formula; space group; system; functional; result
vanadium molybdenum nitride VMoN2; No. 149; -; DFT (PBEsol); volume 9.1 Å³ per atom
HfRhPtMg; I-4m2; -; vdW-DF3-opt1; volume 16.1 Å³ per atom
gadolinium iridium silicide GdIr2Si2; No. 139; ε_biax = +2% in the (001) plane; DFT (PBEsol); "density of states within about 0.4 eV of the Fermi level 0.391 states/eV per atom; highest zone-centre vibration of the computed cell 485.4 cm⁻¹; largest spin moment on one atom 7.012 μB; energy relative to the unstrained cell 15.71 meV/atom; mean in-plane stress, positive in tension 7.426 GPa"
intermetallic Mo2RhAg; No. 47; in the Mo2RhNi lattice; HSE06 hybrid DFT; lowest optical phonon at the zone centre (negative if imaginary) 124.7 cm⁻¹
Na2TlBiI4Br2; No. 1; -; MACE-MPA-0+D3(BJ) (machine-learned potential); formation energy -1.18 eV per atom
intermetallic La2CuGaAl6; No. 99; -; PET-OMat-S (machine-learned potential); bulk modulus 75 GPa
Si3C; No. 166; -; r2SCAN meta-GGA; formation energy 0.28 eV per atom
intermetallic Ta4Au; No. 69; -; PET-OMat-S (machine-learned potential); volume 18.0 Å³ per atom